Computed values

TiI₄* dissociation to TiI₃* + I* on the (110) face of Al-terminated Al₃Ti carrying 3.6 CH₃CH(CH₂)CH₃ per nm² (lateral cell area: 1.4 nm²) was studied in rev-vdW-DF2, where its Ti-I distance in the transition state (breaking bond) equals 3.97 Å, its magnitude of the transition state's imaginary frequency (rigid slab) equals 11 cm-1, its net Bader charge on the adsorbate in the transition state equals -0.55 e and its zero-point correction to the forward barrier equals -0.01 eV.
Within ωB97X-D3(BJ), the gas-phase silylation Ni(EtCp)2 + SiH4 → Ni(EtCp)(SiH3) + EtCpH (EtCpH: 1-ethylcyclopentadiene) is found to have a Ni-Si distance (new bond in the first product) of 2.32 Å, a Ni-Si Mayer bond order (new bond in the first product) of 0.93, a Hirshfeld charge on the Ni in the first product of 0.19 e, a H-C distance (new bond in the second product) of 1.11 Å and a H-C Mayer bond order (new bond in the second product) of 0.92.
Oxygen in an interstitial position in TaSi₂ (P6₂22, #180) (lowest-energy site, O coordinated by 2 Si) was studied in r²SCAN, where its Bader charge of O equals -1.72 e and its Bader volume of O equals 9.8 Å³.
Within transition-state theory on ωB97M-V//r²SCAN+rVV10, the etch step (*O)3SiF + HF(g) + H2O(g) → (*O)2SiF2 + *OH + H2O(g) (HF breaking the Si-O back bond, with H2O as the proton's relay; biaxially strained by +4%) on α-cristobalite SiO2(101) with 4.9 single silanols per nm² (1.76 nm² cell) (remark: r2SCAN+rVV10 missed its lab check on barriers) is found to have a log10 of the rate constant of crossing the barrier in s⁻¹ (from the adsorbed state, 25 °C) of -5.3, a log10 of the rate constant of crossing the barrier in s⁻¹ (from the adsorbed state, 250 °C) of 1.9 and a log10 of the rate constant of crossing the barrier in s⁻¹ (from the adsorbed state, 600 °C) of 5.7.
Within HISS, oxygen-site chlorine in m-ZrO₂ (O site with Zr coordination number 3 and average bond distance 2.09 Å, supercell moment 0 μB for charge +3, 1 μB for charge +2, metastable atomic arrangement for charge +2) (remark: it has rearranged away from the named sites; the same atoms are lower as another defect; one charge is never the lowest (negative U); one vibration describes it poorly; the host also self-traps holes; from an extrapolated curve; such barriers missed their lab check, and real ones can be far lower) is found to have a Marcus capture barrier (hole capture at charge +2) of 0.39 eV.
B on Si's site at the threading edge (a-type) dislocation in SiC (P63mc) (4H polytype, Burgers vector 1/3⟨11-20⟩, line along [0001], glide plane (1-100), lowest core structure found, one defect per 10.1 Å of line) was studied in r²SCAN (remark: this method missed its lab check in Si; the core shifts or is rebuilt, so it depends on the defects' spacing; may not be converged with the cell's size; a better reconstructed core would probably bind less), where its binding energy to the dislocation (positive if they attract, Fermi level 0.69 eV above the valence band) equals 2.74 eV and its binding energy to the dislocation (positive if they attract, Fermi level 1.38 eV above the valence band) equals 2.35 eV.
The reaction Y-O + HBr → Y-Br + H-O of one molecule with one Y-O bond in non-crystalline Y₂O₃ (at one 2.2 Å bond chosen for a low-lying TS, where the attacked Y has 6 O neighbors and the leaving O has 4 Y, at 92°, 113° and 136° to the bond) was studied in r²SCAN+rVV10 (remark: a learned potential made the glass; other bonds change too; the molecule falls apart with no barrier; includes a lasting rearrangement of the glass), where its zero-point correction to the reaction energy (from the free gas and the empty glass) equals 0.17 eV.
The reaction P=O + H2 → P(H)-OH of one molecule with one P=O bond in phosphosilicate glass with one P to eight Si (modelled as Si32P4O74) (mean over 3 typical bonds) was studied in r²SCAN+rVV10 (remark: barely checked against measurements; the glass is a bond-switching model; probably about 0.2 eV too low, to judge by coupled cluster on molecules), where its transition-state energy (relative to the free gas and the empty glass) equals 2.18 eV and its activation barrier (from the molecule's lowest state beside the bond) equals 2.30 eV.
Within HSE06, an O vacancy near the interface of SiO2 on Si(001) (model 3) (0.9 Å into the Si from interface 1, total charge 0, reaction: among the atoms of Si-Si + NH3, a step that breaks N-H and forms Si-H) (remark: one path at one site in one model; a more direct path may be much lower; not checked against measurements) is found to have a forward barrier of 0.49 eV and a reverse barrier of 0.81 eV.
gaseous LuO (name: lutetium monoxide) was studied in binary-encounter-Bethe (BEB) theory on G0W0 levels//ωB97X-D3(BJ) (remark: not checked against measurements), where its total electron-impact ionization cross section at 50 eV equals 6.94 Å², its total electron-impact ionization cross section at 70 eV equals 7.31 Å², its total electron-impact ionization cross section at 100 eV equals 7.28 Å², its total electron-impact ionization cross section at 200 eV equals 6.30 Å², its total electron-impact ionization cross section at 500 eV equals 4.32 Å² and its total electron-impact ionization cross section at 1000 eV equals 2.95 Å².
Within ωB97X-D3(BJ), the gas-phase ligand exchange In(CH3)3 + Al(N(CH3)2)3 → In(N(CH3)2)(CH3)2 + Al(N(CH3)2)2(CH3) is found to have a In-N distance (new bond in the first product) of 2.02 Å, a In-N Mayer bond order (new bond in the first product) of 0.99, a Hirshfeld charge on the In in the first product of 0.60 e, a Al-C distance (new bond in the second product) of 1.95 Å, a Al-C Mayer bond order (new bond in the second product) of 1.10 and a Hirshfeld charge on the Al in the second product of 0.57 e.
Interstitial He in Ta (Im-3m) (under 1 bar of He, if no compound forms) was studied in RPBE on rescaled r²SCAN geometries (remark: not checked against measurements), where its log10 of the solubility in He atoms per host atom (100 °C) equals -55.1, its log10 of the solubility in He atoms per host atom (400 °C) equals -33.0 and its log10 of the solubility in He atoms per host atom (800 °C) equals -22.7.
Within r²SCAN with HSE06 band edges, interstitial Ru in PbZrO3 (Pbam) (remark: a lower state may be missing; less sure for a partly filled d or f shell; an unsure finite-size correction; the host's gap is unsure) is found to have a transition level above valence band (+5/+4) of 0.94 eV and a transition level below conduction band (+5/+4) of 2.92 eV.
Within rev-vdW-DF2, a 4-atom tungsten nucleus on the clean GaN(101̄0) surface (minimum-energy configuration found, non-reacted with the surface) (remark: the same calculation in r2SCAN+rVV10 missed its lab check; the intact adatom is only metastable; rests on an intact structure that is metastable against reacting with the surface; the flat form isn't level) is found to have a binding energy per atom against isolated adatoms (positive if bound) of 1.09 eV and an energy to detach one atom as an isolated adatom of 1.83 eV.
Within r²SCAN, interstitial O in amorphous InGaZnO4 (at a site where it rests at charge 0 as a peroxide ion, with O bonded to Ga at 1.98 Å, Zn at 2.23 Å, In at 2.25 Å, and O bonded to Ga at 1.97 Å, Zn at 2.43 Å, Fermi level at the conduction band minimum, against ½O2) (remark: a learned potential made the glass; not checked against measurements, and a related check on crystals missed; a single hole may be bound too weakly; one site in one model) is found to have a formation energy (charge -1) of -0.33 eV.
Within TASK on r²SCAN geometries, GaP (space group F-43m) doped with 3.9×10²⁰ cm⁻³ Be occupying 1.56% of the Ga sublattice (periodic dopants in charge state q = 0, undoped lattice parameters from r2SCAN, w/o SOC) (remark: the same calculation in HSE06 missed its lab check) is found to have an optical effective mass of the holes of 0.428 m_e and a unscreened plasma energy of 1.11 eV.
Within r²SCAN on r²SCAN+rVV10 geometries, a surface Hf atom (bonded to 6 O, and to O of the adsorbate; 1.7 Å below the adsorbate-free surface's top heavy atom) beside the adsorbed product of the step O-H* + O-Hf(OtBu)3* → (O)2Hf(OtBu)2* + tBuOH (earlier: Hf(OtBu)4 binds at O-H and loses OtBu as tBuOH) on OH-terminated m-HfO₂(1̄11) (terminal OH: 2.3 nm⁻², bridging OH: 2.3 nm⁻²) (adsorbed at a surface density of 0.76 × 10¹⁴ per cm²) (remark: the product may have lower forms) is found to have a Bader charge of Hf (ground state) of 2.66 e and a Bader charge of Hf (with the core hole, counting its charge) of 2.79 e.
Within HSE06, H interstitial near the Si(001) interface with HfSiO₄ (0.1 Å into the Si from interface 1, the upper (001) face of Si against HfSiO4, bonded to 1 O at charge +1, bonded to 1 Si at charge -1, Fermi level at the VBM of Si, against H2 molecules) (remark: one site in one model; its depth differs with its charge; not checked against measurements) is found to have a formation energy (charge -1) of 1.52 eV.
Within HSE06, oxygen-vacancy–hydrogen complex near the interface of an amorphous Al₂O₃ film on amorphous SiO₂ (0.5 Å into the a-Al₂O₃ from interface 2) (remark: one site in one model; the passivant doesn't stay bonded at the defect) is found to have a net spin moment (charge state +2) of 1 μB, a length of the H atom's shortest bond, to O (charge state +2) of 0.966 Å, an intrinsic atomic orbital (IAO) charge of the H atom (charge state +2) of 0.42 e and a largest Hirshfeld spin of one atom, on Al (charge state +2) of 0.56 μB.
Within r²SCAN, the V_N–O complex in Ta₄N₅ (I4/m, #87) (lowest-energy V_N site, O coordination: 5 Ta + 1 N, incl. E_f(V_N), μ_O from H₂O with H₂ released, μ_N from pure N) (remark: not checked against measurements) is found to have a solution energy (without zero-point energy) of 1.02 eV and a solution energy (with zero-point energy) of 0.79 eV.
Within r²SCAN, a Ga atom (bonded to 5 O; 3.19 Å from the defect) at interstitial H (charge -1; as H on metal; nearest metals Ga at 1.6 Å, Ga at 2.5 Å, Ga at 3.0 Å, Ga at 3.2 Å and Ga at 3.3 Å) in amorphous Ga₂O₃ (a-Ga₂O₃) (remark: such values missed their lab check; a learned potential made the glass; usually not the lowest form at this charge; includes a lasting rearrangement of the glass) is found to have a quadrupole coupling C_Q of ⁷¹Ga of 16.5 MHz and a field-gradient asymmetry η of 0.66.
Zn₂SnO₄ (P₄₁₂₂) doped with 3.1×10^21 cm^-3 Sb on Zn sites (12.5% substitution) (ordered array of neutral impurities, 4 nearest-neighbor O, pure host's r2SCAN lattice, local symmetry 2, spin-orbit coupling neglected) was studied in r²SCAN (remark: not checked against measurements), where its calculated band gap of the undoped host equals 2.006 eV.
Within rev-vdW-DF2//r²SCAN+rVV10, the reaction TiCl4 → TiCl3* + Cl* (dissociative adsorption) on unpassivated Ag(111) surface (lateral cell area of 1.15 nm²) (remark: not checked against measurements) is found to have an adsorption energy before reaction (negative if bound) of -0.48 eV and a reaction energy (from the separated reactants to the product) of -0.12 eV.
Within RPBE//r²SCAN+rVV10, the etch step (*N)2SiF2 + HF(g) + HF(g) → (*N)SiF3 + *NH + HF(g) (HF breaking the Si-N back bond, with a second HF as the proton's relay; once the site has reacted with 1 HF) on β-Si₃N₄(101̄0) surface with 4.5 NH₂ groups and 4.5 NH groups per nm² (1.32 nm² slab model) (remark: not checked against measurements; other bonds change too) is found to have a reaction energy (from the separated reactants to the separated products, at the best site found) of -0.79 eV.
Within B3LYP-D4/C-PCM, the first intermediate in the aqueous cleavage of the Ge-Ge bond of Ge(OGeH3)2(GeH3)-GeH3 (a cluster model of germanium under its native oxide) by F⁻ (3 further explicit waters, etchant at 1 mol/L, direct path with no adduct; at this point: with the bond broken and a new group on the center) is found to have a Ge-Ge distance (bond to the leaving group) of 4.256 Å, a Ge-F distance (new bond) of 1.804 Å and an angle between the new bond and the bond to the leaving group of 164 degrees.
Within harmonic transition-state theory on RPBE//rev-vdW-DF2, the dissociation of adsorbed RhCl(CO)₂ into adsorbed Rh(CO)₂ and Cl on Zn-precovered Rh(111) (15.9 Zn atoms per nm²) (lateral cell area: 1.01 nm²) (remark: it may split as it lands; may be too fast, as any rise to the separated fragments isn't counted) is found to have a log10 of the forward rate constant in s⁻¹ (200 °C) of 12.3, a log10 of the forward rate constant in s⁻¹ (300 °C) of 12.4 and a log10 of the forward rate constant in s⁻¹ (400 °C) of 12.4.
Within rev-vdW-DF2, Al/Ru-terminated RuAl(110) with adsorbed CH₂CHCHCO (remark: this method missed its lab check) is found to have an adsorption energy (negative if bound) of -2.82 eV and a formation energy (against CH4(g), H2O(g) and H2(g)) of 3.60 eV.
a CuInP₂S₆-type monolayer of CuInP₂Se₆ (-4% biaxial strain, nonpolar reference structure in the polar cell) was studied in PBEsol (remark: not checked against measurements; it has no polar well), where its energy relative to the polar form equals -0.01 meV per 10-atom cell.
solid Dy(hfac)3(C4H6N2)2 (C4H6N2 has SMILES Cn1ccnc1) (molecular solid, space group C2/c, 2 f.u. per primitive cell, ordered approximation to the disordered crystal) was studied in rev-vdW-DF2 (remark: this method missed its lab check on differences between like compounds; probably too high, as the crystal has no thermal expansion or disorder; the volume may be wrong, to judge by measurements; a very soft mode may overstate the entropy and pressure), where its sublimation entropy at 298 K and 1 bar equals 343 J/(mol K).
CuPd (Pm-3m) (in tension along [111], other stresses relaxed) was studied in r²SCAN, where its volume change (at 1% tensile strain) equals 0.5 %, its volume change (at 2.5% tensile strain) equals 1.2 %, its volume change (at 5% tensile strain) equals 2.3 % and its volume change (at 7.5% tensile strain) equals 3.5 %.
the reaction Ni(CH2CHCH2)(Cp)* → Ni(CH2CHCH2)* + (Cp)* on Al-terminated NiAl(100) was studied in rev-vdW-DF2 (remark: this method puts whole depositions too far uphill), where its reaction energy (each species adsorbed separately) equals -1.24 eV.
An O atom (neighbours Ga at 1.80 Å (which has 4 O), Zn at 1.91 Å (4 O), Zn at 1.91 Å (4 O); 3.32 Å from the defect) at an O vacancy (charge +2; the missing O was bonded to 1 Ga and 2 Zn; nearest metals Zn at 2.5 Å, Zn at 2.5 Å, Ga at 2.8 Å, Ga at 3.1 Å and Ga at 3.4 Å) in non-crystalline Ga-Zn oxide of metal composition Ga:Zn = 1:1 (1 eV broadening, energies calibrated against the measured ZnO peak) was studied in r²SCAN with half a core hole (remark: not checked against measurements; a learned potential made the glass; includes a lasting rearrangement of the glass), where its peak cross-section of the O K-edge absorption (1st of 3 peaks) equals 1.07 Mb, its peak cross-section of the O K-edge absorption (2nd of 3 peaks) equals 1.02 Mb and its peak cross-section of the O K-edge absorption (3rd of 3 peaks) equals 0.92 Mb.